Calculated properties

Q: What does SG4 give for Sn4PbSe5 [I4/m] (+2.4% uniaxial strain parallel to [100])?
A: The atomic volume is 26.9 Å³/atom.

Q: What does hybrid DFT (HSE06) give for Zn5Se4Te [Immm]?
A: The theoretical band gap Eg is 0.00 eV.

Q: What does hybrid DFT (HSE06) give for Li3NbO4 [I-43m]?
A: The threshold energy for strong absorption (10 per micrometer) is 6.160 eV, the spectral reflectance at 589 nm is 10.33 %, the n(589 nm) is 1.947, the extinction coefficient k at 589 nm is 0.000, the n(193 nm) is 2.942 and the extinction coefficient k at 193 nm is 0.383.

Q: What does SCAN give for Cu3AsS3Se [Ama2] (remark: doubtful: it includes the strain energy of another functional's geometry)?
A: The E_f is -0.26 eV/atom.

Q: What does DFT (r2SCAN) give for Co8Ni [I4/mmm]?
A: The S-wave velocity of the polycrystalline material is 3.363 km s⁻¹ and the Debye temperature from elastic constants is 505.2 K.

Task: estimate the DFT (PBEsol) result for Cr2B [Fddd] (+1.5% uniaxial strain along [100]) (remark: doubtful: the average over energy may be far from the value at the Fermi level itself, and can even change the other way).
Answer: DOS near EF (about ±0.4 eV) 0.816 states/eV per atom

Task: estimate the rVV10 result for C10H6N4O4 [Fmmm] (P = 1 GPa).
Answer: lowest zone-center optical phonon frequency (negative if imaginary) 86.50 cm-1

Task: estimate the DFT (PBEsol) result for V2WCr2 [R-3m].
Answer: compression modulus 252 GPa

Q: What does SevenNet-l3i5 (machine-learned potential) give for Fe5Ge3 [I4/mcm] (remark: without LO-TO splitting)?
A: The highest Γ-point phonon frequency is 363 cm-1.

Q: What does r2SCAN+rVV10 give for alpha-CO [P213]?
A: The atomic volume is 18.9 Å³/atom.

Q: What does hybrid DFT (HSE06) give for CuTi4Al5 [P4/mmm]?
A: The E_f is -0.42 eV/atom.

Q: What does EV93 give for Mg3Lu4Al [P4/mmm] (+2.4% biaxial strain parallel to (001), zero out-of-plane strain)?
A: The theoretical band gap Eg is 0.00 eV.

Task: estimate the LDA+U result for a sheet of WCrO6 (remark: doubtful).
Answer: ionisation energy 9.16 eV

Q: What does DFT (r2SCAN) give for SrCd2Bi2 [P-3m1]?
A: The atomic volume is 32.7 Å³/atom.

Q: What does DFT (PBEsol) give for Rb2LiPF6 [Fm-3m] (remark: doubtful)?
A: The electron band mass is 1.34 mₑ.

Q: What does hybrid DFT (HSE06) give for Mg3MnO4 [Cmmm]?
A: The Debye temperature from elastic constants is 801.9 K.

Q: What does HSE12+SOC give for LiHg2AlSe4 [I-4]?
A: The electron band mass is 0.17 mₑ.

Task: estimate the MACE-MPA-0 (machine-learned potential) result for In2Sc3N5 [R3m].
Answer: E_f -0.96 eV/atom

Task: estimate the DFT (PBEsol) result for CsKPH5 [Cm].
Answer: theoretical band gap Eg 2.38 eV

Task: estimate the DFT (r2SCAN) result for Ti5In2 [C2/m] (-2% uniaxial strain parallel to [001]).
Answer: DOS near EF (about ±0.2 eV) 0.908 states/eV per atom, E_strain 2.650 meV per atom and longitudinal stress in uniaxial tension (+) or compression (−) -2.067 GPa

Task: estimate the vdW-DF3-opt2 result for Ge5SiC4 [Imm2].
Answer: theoretical band gap Eg 0.00 eV

Task: estimate the DFT (PBEsol) result for CoAuSn6 [R-3].
Answer: E_f -0.05 eV/atom

Q: What does PET-MAD-S 1.6 (machine-learned potential) give for K3RhClF5 [Cm]?
A: The atomic volume is 20.8 Å³/atom.

Task: estimate the DFT (PBEsol) result for MgZnSi [P63/mmc].
Answer: compression modulus 63 GPa